Calculated properties

Within r²SCAN+rVV10, a surface Ru atom (bonded to H and 9 Ru, and to Si of the adsorbate; 0.1 Å above the adsorbate-free surface's top heavy atom) beside reacted SiH2 (split into SiH (on Ru) and H (on Ru)) on bare Ru(0001) (coverage 0.99 per nm²) (remark: other products may be lower) is found to have a bond length d(Ru-H) of 1.81 Å, a shortest Ru-Ru bond distance of 2.62 Å, a maximum Ru–Ru bond length of 2.83 Å and a Ru(surface)-Si(adsorbate) bond distance of 2.37 Å.